Q: What does r²SCAN+rVV10 give for a Si atom (bonded to 3 C and Cl) of intact adsorbed SiMe3Cl on beta-Si3N4 (0001) (clean surface) (at a coverage of 0.67/nm²) (remark: the surface is metastable, as it has a lower form; at best metastable, as a reacted form is lower)?
A: The shortest bond length Si-C is 1.85 Å, the longest bond length Si-C is 1.86 Å, the bond length Si-Cl is 2.23 Å and the height above the adsorbate-free surface's top heavy atom is 2.7 Å.

Task: estimate the PBE0-D3(BJ)//ωB97X-D3(BJ) result for dissociative electron attachment to gas-phase SiH(NH2)3 yielding Si(NH2)3⁻ + H (remark: not checked against measurements).
Answer: thermochemical threshold energy at 0 K 3.22 eV

Q: What does one-shot HSE06 on r²SCAN+rVV10 orbitals and geometries give for a free-standing (111) film of 2 cation layers cut from monoclinic (P21/c) HfO2 (with 4 H2O taken up on each face per 49 Å² cell) (remark: the same calculation in r2SCAN+rVV10 missed its lab check)?
A: The surface energy (mean of both faces, relative to the crystal and free H2O at 0 K) is -0.07 J/m² and the energy change from the bare film (per H2O taken up, negative if favorable) is -1.055 eV.

Task: estimate the ωB97X-D3(BJ) result for the post-reactive complex for SiHCl3 + Al(CH3)3 → SiHCl2CH3 + Al(CH3)2Cl (ligand exchange, gas phase) (2S+1 = 1).
Answer: Al-Cl distance (bond that the reaction forms) 2.15 Å and Al-Cl Mayer bond order (bond that the reaction forms) 1.00

Task: estimate the transition-state theory on rev-vdW-DF2//r²SCAN+rVV10 result for the reaction O-H* + Ru(dmbd)(CO)3 → O-Ru(CO)3(dmbd·H)* (Ru(dmbd)(CO)3 = tricarbonyl(2,3-dimethylbutadiene)ruthenium) at a full inhibitor layer of acetic acid (bound by AcOH + OH* → C2H3O2* + H2O; 0.7 per nm²) on methylated amorphous SiO2 (a model of SiOCH), with 2.8 Si-CH3 and 1.4 OH per nm² (1.45 nm² cell, gas at 10 Pa) (remark: not checked against measurements; an unconfirmed saddle; one patch of a glass that a learned potential made; the slab may have a lower form; with estimated vibrations).
Answer: log10 of the rate constant of the reaction from the adsorbed state in s⁻¹ (250 °C) -9.7

Task: estimate the HSE06 ΔSCF on r²SCAN geometries result for the point defect O_i in zinc-blende SiGe (an ordered alloy, charge 0, atom: Ge with 1 O at 1.80 Å and 3 Si at 2.37 Å, 1.8 Å from the defect) (remark: such values missed their lab check; one k-point can split like atoms by about 0.3 eV; it made Ge-O's shifts about four times too small).
Answer: core-level Ge 2p binding-energy shift (relative to the perfect crystal) 0.37 eV

Task: estimate the r2SCAN result for off-center N on Ni's site in NiSi2 in Fm-3m (remark: not checked against measurements; the real crystal may never be dilute in its defects).
Answer: formation energy relative to that of N's most stable site (extreme Ni-rich limit, where a native defect costs no energy) 0.31 eV, formation energy relative to that of N's most stable site (extreme Si-rich limit, where a native defect costs no energy) 0.00 eV and formation energy relative to that of N's most stable site (chemical potentials midway between their two extremes) 0.00 eV

Task: estimate the rev-vdW-DF2 result for Al(acac) adsorbed on Ni(111) (acac: acetylacetonate).
Answer: net Bader charge on the adsorbate 1.06 e, work function change on adsorption (one adsorbate per 0.85 nm²) -1.53 eV and highest harmonic wavenumber of the adsorbate 3119 cm-1

Q: What does r²SCAN-D4//ωB97X-D3(BJ) give for the gas-phase dissociative electron attachment e⁻ + ZrEtCl2 → ZrCl2 + C2H5⁻ (remark: not checked against measurements)?
A: The thermochemical threshold energy at 0 K is 3.29 eV.

Q: What does r2SCAN give for silicon at the [1-10] tilt Σ3 (111) symmetric coincidence-site-lattice grain boundary in BCC Mo (0.69 nm² per solute atom) (remark: only its sign was checked against measurements)?
A: The Rice-Wang change in the work of separation per solute atom (negative if embrittling) (solute at its most stable site on either fracture surface) is -0.23 eV and the change in the work of separation per area (solute at its most stable site on either fracture surface) is -0.05 J/m².

Task: estimate the scalar-relativistic r²SCAN result for the Pt + Au system (two neutral atoms in free space) (lowest electronic state found, positive when Au carries the partial positive charge).
Answer: dipole moment (1 Å apart) 0.05 D, dipole moment (1.1 Å apart) -0.70 D, dipole moment (1.2 Å apart) -0.39 D, dipole moment (1.3 Å apart) -0.77 D, dipole moment (1.4 Å apart) -0.33 D and dipole moment (1.5 Å apart) 0.04 D

Q: What does ωB97M-V/C-PCM//B3LYP-D4 give for Si–N bond cleavage in Si(NH2)(OH)2-N(SiH3)2 (silicon nitride cluster model) via acid hydrolysis with aqueous H3O⁺ (3 additional explicit water molecules, 1 M etchant, associative mechanism) (remark: this method missed its lab check)?
A: The Gibbs energy of the reactant complex relative to the separated reactants (25 °C) is -13.8 kJ/mol, the Gibbs energy of the first transition state relative to the separated reactants (Si-O forms, 25 °C) is 1.8 kJ/mol, the Gibbs energy of the first intermediate relative to the separated reactants (adduct, 25 °C) is -2.1 kJ/mol, the Gibbs energy of the second intermediate relative to the separated reactants (adduct, 25 °C) is 11.4 kJ/mol, the Gibbs energy of the third transition state relative to the separated reactants (H transfer, 25 °C) is 29.3 kJ/mol and the Gibbs energy of the third intermediate relative to the separated reactants (adduct, 25 °C) is -16.6 kJ/mol.

Task: estimate the r²SCAN+rVV10 result for wurtzite Al0.75Sc0.25N doped with 16.7% Ga on the cation sites ((0001) film, -3% biaxial strain, one Al28Sc12Ga8N48 SQS).
Answer: mean Born effective charge of Al (perpendicular to c) 2.60 e, mean Born effective charge of Al (along c) 2.70 e, mean Born effective charge of Ga (perpendicular to c) 2.60 e, mean Born effective charge of Ga (along c) 2.75 e, mean Born effective charge of Sc (perpendicular to c) 3.06 e and mean Born effective charge of Sc (along c) 3.17 e

Task: estimate the r²SCAN+rVV10 result for nitrogen-doped t-HfO2 (P42/nmc), anion-site dopant fraction 3.12%, compensating oxygen-vacancy fraction 1.56% of O sites (lattice-matched to the (111) plane of the polar phase at -2% biaxial strain, in its own lowest-energy orientation, Hf32O61N2 supercell) (remark: not checked against measurements; the tetragonal cell is distorted, and is tetragonal only on average).
Answer: shortest edge of the pseudocubic cell 5.059 Å, middle edge of the pseudocubic cell 5.069 Å and longest edge of the pseudocubic cell 5.181 Å

Task: estimate the HSE06 ΔSCF result for a Si atom (bonded to 1 O at 1.65 Å and 3 C at 1.84 to 1.90 Å; 0.8 Å into the 4H-SiC from the interface) in a stack of SiO2 on a 4H-SiC(11-20) substrate (remark: atoms' shifts narrowly missed their lab check; one small model of the interface; the frozen core made Si's shifts 12% too large in test molecules).
Answer: core-level Si 2p binding-energy shift (relative to the mean line inside the 4H-SiC) 0.58 eV

Q: What does r²SCAN on HSE06 geometries give for the point defect S_O in cubic indium sesquioxide (charge +1, spin 1/2, about C1 symmetry, nucleus: In with 6 O at 2.11 to 2.33 Å, 4.58 Å from the atom with the most spin) (remark: this charge is never the stable one; the isotropic part lacks core polarization)?
A: The isotropic ¹¹⁵In hyperfine coupling a is -88.0 MHz and the axial ¹¹⁵In hyperfine coupling b (A∥ = a + 2b) is 5.68 MHz.